DFT results

r2SCAN+rVV10//rev-vdW-DF2 gives NH2 adsorbed on Mo(110) precovered with 1.1 PhMe per nm² (cell cross-section 1.75 nm^2) (remark: the same calculation in rev-vdW-DF2 missed its lab check on clean surfaces; the clean surface's cell may differ in width) a change in adsorption energy relative to the clean surface (positive = weaker binding) of 0.09 eV.